{"compound": "InP5Zn4", "space_group": "No. 6", "system": "spin-restricted", "method": "r2SCAN+rVV10", "volume [Å³/atom]": 20}
{"compound": "Ca7O12Ru2", "space_group": "No. 155", "method": "DFT-HSE06", "largest atomic moment [μB]": 1.55, "magnetisation [T]": 0.00, "lead of parallel spins over the best other order [meV per magnetic atom]": -12}
{"compound": "In4PbTe3", "space_group": "No. 140", "method": "r2SCAN+rVV10", "energy of formation [eV/atom]": -0.3}
{"compound": "PVZr", "space_group": "No. 189", "method": "DFT-r2SCAN", "calculated band gap [eV]": 0.0}